When a free-standing 2D crystal of ZnGeBr$_6$ is calculated with DFT-r2SCAN, the E$_{vac}$ − E$_{VBM}$ is 7.28 eV. We ran HSEsol on a free-standing 2D crystal of InGaS$_2$ (remark: doubtful) and found that its E$_{vac}$ − E$_{VBM}$ is 6.82 eV. We ran DFT-PBEsol on a free-standing 2D crystal of tungsten ditelluride and found that its E$_{vac}$ − E$_{VBM}$ is 4.75 eV. We ran rSCAN on a free-standing 2D crystal of MoSSe (remark: doubtful) and found that its E$_{vac}$ − E$_{VBM}$ is 5.51 eV. We ran DFT-HSE06 on a free-standing 2D crystal of InGaSe$_2$ (remark: doubtful) and found that its E$_{vac}$ − E$_{VBM}$ is 6.56 eV. We ran DFT-PBE on a free-standing 2D crystal of Bi$_2$SbAsSe$_3$Te$_3$ (remark: doubtful) and found that its E$_{vac}$ − E$_{VBM}$ is 5.42 eV. We ran DFT-r2SCAN on a free-standing 2D crystal of HfZrSe$_4$ (on the lattice of HfZrS4) and found that its E$_{vac}$ − E$_{VBM}$ is 5.62 eV. We ran DFT-PBE on a free-standing 2D crystal of germanium selenide and found that its E$_{vac}$ − E$_{VBM}$ is 4.54 eV. When a sheet of PtSe2 is calculated with AM05, the E$_{vac}$ − E$_{VBM}$ is 5.69 eV. We ran revTPSS on a free-standing 2D crystal of HfSnN$_2$Cl$_2$ (remark: doubtful) and found that its E$_{vac}$ − E$_{VBM}$ is 6.97 eV. When a free-standing 2D crystal of Sb$_2$SSeI$_2$ is calculated with PBE+D3, the E$_{vac}$ − E$_{VBM}$ is 6.05 eV. We ran DFT-r2SCAN on a free-standing 2D crystal of iron oxychloride (remark: not the ground state; doubtful) and found that its E$_{vac}$ − E$_{VBM}$ is 7.23 eV. When a sheet of WMoSe4 is calculated with PBE+SOC, the E$_{vac}$ − E$_{VBM}$ is 5.05 eV. When a free-standing 2D crystal of Bi$_5$SbSeTe$_8$ is calculated with DFT (LDA), the E$_{vac}$ − E$_{VBM}$ is 5.44 eV. We ran HSE06+D3(BJ) on a free-standing 2D crystal of GeSnSe$_4$ and found that its E$_{vac}$ − E$_{VBM}$ is 6.23 eV. When a free-standing 2D crystal of Bi$_3$GaTe$_6$ is calculated with DFT-PBEsol, the E$_{vac}$ − E$_{VBM}$ is 5.24 eV.